Simulation summary

Zr3O in R-3c, (10-10) surface, 8.1 Å film / r2SCAN / electronic DOS in a window of about ±0.2 eV centered on the Fermi energy: 0.629 states/eV per atom
In3Al5PAs7 in Cm / r2SCAN / calculated largest energy gap near the Fermi level: 1.139 eV / calculated ε(lowest unoccupied) − ε(highest occupied): 1.139 eV
hexagonal RuV3Zr2 in P63/mmc, (10-10) surface, 4.5 Å film / PBEsol / electronic DOS in a window of about ±0.2 eV centered on the Fermi energy: 1.542 states/eV per atom
tetragonal BaGe2Mg2 in I4/mmm, (100) surface, 6.9 Å film / r²SCAN+SOC / electronic DOS in a window of about ±0.2 eV centered on the Fermi energy: 0.489 states/eV per atom
D022 Pd3V in I4/mmm, (100) surface, 5.7 Å film / PBEsol (remark: not the ground state) / average nearest-neighbor distance ⟨d_NN⟩: 2.637 Å / film thickness (nucleus to nucleus): 3.861 Å / minimum distance between any two atoms: 2.604 Å
hexagonal InPtU in P-62m, (10-10) surface, 12.6 Å film / LDA (remark: doubtful) / work function φ: 3.57 eV
trigonal Cs2H6NiPd in P-3m1 / r2SCAN / cell length a: 6.221 Å / cell parameter along the c axis: 5.000 Å / D_calc: 4.330 g/cm³ / average nearest-neighbor distance ⟨d_NN⟩: 1.938 Å / mean bond length at the Pd site for 6-fold coordination: 1.895 Å
monoclinic MnS6V2 in C2/m, ultrathin sheet, 1 layer / HSE06+D3(BJ) (remark: doubtful) / maximum local spin moment: 3.221 μB